compound	symmetry	case	method	remark	result
adsorbate-free Ru(0001)	-	O atom (in CH3O2S; bonded to S, and to Ru of the surface; one of 2 alike) of reacted MeSO3H (split into CH3O2S (on Ru) and OH (on Ru)), surface concentration Γ = 0.99 nm⁻²	PBEsol ΔSCF on r²SCAN+rVV10 geometries	its lab check passed, but had no case like this; other products may be lower	Fermi-referenced O 1s XPS binding energy calibrated to a single measured peak 531.05 eV
Al	Fm-3m	cleavage through a sheet of Cr on Al sites in the (111) plane, 3.63 Cr per nm² or 1 per 4 primitive cells of the plane, neutral cell, cut between atomic planes 2.30 Å apart	r2SCAN	not checked against measurements	change in unrelaxed cleavage energy per Cr atom with respect to the pristine crystal 0.19 eV; σ_max of the rigid traction–separation curve 14.6 GPa; relative change in cohesive strength (peak traction) vs. the pure crystal 7.2 %
polar orthorhombic (Pca21) Hf0.5Zr0.5O2 with Si on 6.25% of the cation sites	-	stress-free, one Hf15Zr15Si2O64 SQS, homogeneous ferroelectric reversal along the tetragonal-mediated path	LDA	not checked against measurements; the tetragonal structure is distorted	ferroelectric switching barrier 19.1 meV per formula unit; reaction energy of polarization switching, E_final − E_initial, without dopant rearrangement 4.2 meV per formula unit; ½ΔP on switching, c-axis component 46.1 μC cm⁻²
hydrolytic cleavage of Si(OSiH3)2(CH3)-OSiH3 (model cluster for low-k SiOCH) at its Si–O bond with the aid of HF in aqueous medium	-	3 additional explicit water molecules, 1 M etchant, direct pathway without adduct formation	ωB97M-V/SMD//B3LYP-D4	this method missed its lab check	gas-phase electronic energy component of the Gibbs free energy of activation at 25 °C 66.8 kJ mol⁻¹; implicit solvation term in ΔG‡ (25 °C) -26.4 kJ mol⁻¹; ZPE correction to the activation free energy at 25 °C 0.9 kJ mol⁻¹; thermal enthalpy term ΔH‡_therm of the Gibbs energy of activation at 25 °C -5.0 kJ mol⁻¹; contribution of the entropy of activation to ΔG‡ at 25 °C (−TΔS‡) 68.7 kJ mol⁻¹